- wurtzite BP (space group P63mc, hexagonal), neutral Cu interstitial (Cu(i)), 36-atom cell: PBE (remark: doubtful) net spin magnetisation per cell 0.175 μB, largest local magnetic moment (spin contribution) 0.019 μB
- Zn4MgSSe4 (space group R3m), B on the Zn site (site 2 of 4), 1 in every 12 substituted: B3LYP+D3(BJ) (remark: doubtful) net spin magnetisation per cell 0.500 μB, largest local magnetic moment (spin contribution) 0.055 μB
- Mg2Pd3O8 (magnesium palladium oxide) (space group P63mc, hexagonal), Au on the Pd site (Au(Pd)), 1 in 6: r2SCAN (remark: doubtful) net spin magnetisation per cell 1 μB, largest local magnetic moment (spin contribution) 0.363 μB
- La2HfWO8 (lanthanum hafnium tungsten oxide) (space group Pc, monoclinic), neutral vacant La site (Va(La)) (site 1 of 2), 24-atom cell: PBEsol net spin magnetisation per cell 3 μB, largest local magnetic moment (spin contribution) 0.666 μB
- ordered Sn0.5Si0.5O2 (space group Cmmm, orthorhombic), neutral vacant Si site (Va(Si)), under +0.8% of biaxial strain in the (001) plane ({001} on the underlying tetragonal axes), 24-atom cell: PBE+D3(BJ) net spin magnetisation per cell 3.978 μB, largest local magnetic moment (spin contribution) 0.356 μB
- TiO2-II, Ga on the Ti site (Ga(Ti)), 12.5% Ga: PBEsol+U net spin magnetisation per cell 0.990 μB, largest local magnetic moment (spin contribution) 0.193 μB
- Cs2NaYF6 (space group Fm-3m), S substituting for F, 16.7% S: SCAN net spin magnetisation per cell 1 μB, largest local magnetic moment (spin contribution) 0.554 μB
- ScInAl2N4 (scandium indium aluminum nitride) (space group I-4, tetragonal), Pb on the In site (Pb(In)), 1 in 4: r2SCAN (remark: doubtful) net spin magnetisation per cell 0.374 μB, largest local magnetic moment (spin contribution) 0.059 μB